Simulation summary

| Compound | Functional | Remark | ρ [g/cm^3] | Young modulus [GPa] | Mean coordination number ⟨r⟩ | Average bond length [Å] | Formation energy [eV atom⁻¹] |
|---|---|---|---|---|---|---|---|
| glassy Te-Sb-In (28 at.% Sb and 12 at.% In, balance Te) | r2SCAN+rVV10 | a learned potential made the glass | 5.839 | 21.8 | 2.89 | 2.894 | -0.0933 |